| Crystal | System | Functional | Remark | Result |
|---|---|---|---|---|
| the reaction CF2C(O)CHC(CF3)O* → CF3CCHC(CF2)O* + O* on Al-terminated θ-CuAl2(001) | - | harmonic transition-state theory on RPBE//rev-vdW-DF2 | further bonds break past the saddle | decadic logarithm of the forward rate coefficient in s⁻¹ at 200 °C 10.6; decadic logarithm of the forward rate coefficient in s⁻¹ at 300 °C 11.1; decadic logarithm of the forward rate coefficient in s⁻¹ at 400 °C 11.4; common logarithm of the rate constant of the back reaction in s⁻¹ per site, at 300 °C and unit coverages -2.1 |
| elementary step cyclo[C(C(CH)(CH3))CHCHC(CH2)CHCH]* -> cyclo[C(C(C)(CH3))CHCHC(CH2)CHCH]* + H* on the Ru(10-11) surface | - | harmonic transition-state theory on r2SCAN+rVV10//rev-vdW-DF2 | the same calculation in rev-vdW-DF2 missed its lab check on barriers | decadic logarithm of the forward rate coefficient in s⁻¹ at 200 °C 9.6; decadic logarithm of the forward rate coefficient in s⁻¹ at 300 °C 10.2; decadic logarithm of the forward rate coefficient in s⁻¹ at 400 °C 10.6; common logarithm of the rate constant of the back reaction in s⁻¹ per site, at 300 °C and unit coverages 6.0 |
| reaction HCl* → Cl* + H* on Si-terminated tetragonal MoSi2(112) precovered with 3.2 CH per nm² | cell cross-section 1.24 nm^2 | harmonic transition-state theory on rev-vdW-DF2 | this method missed its lab check on clean surfaces' barriers | decadic logarithm of the forward rate coefficient in s⁻¹ at 200 °C 11.9; decadic logarithm of the forward rate coefficient in s⁻¹ at 300 °C 11.8; decadic logarithm of the forward rate coefficient in s⁻¹ at 400 °C 11.8; common logarithm of the rate constant of the back reaction in s⁻¹ per site, at 300 °C and unit coverages -5.3 |
| reaction CH2NH* → CHNH* + H* on Si-terminated ZrSi2(021) (axes c < a < b) | - | harmonic transition-state theory on rev-vdW-DF2 | this method missed its lab check on barriers | decadic logarithm of the forward rate coefficient in s⁻¹ at 200 °C 5.3; decadic logarithm of the forward rate coefficient in s⁻¹ at 300 °C 6.7; decadic logarithm of the forward rate coefficient in s⁻¹ at 400 °C 7.7; common logarithm of the rate constant of the back reaction in s⁻¹ per site, at 300 °C and unit coverages 4.5; log10 of the reactive uptake coefficient per gas-surface collision at T = 300 °C 0.0 |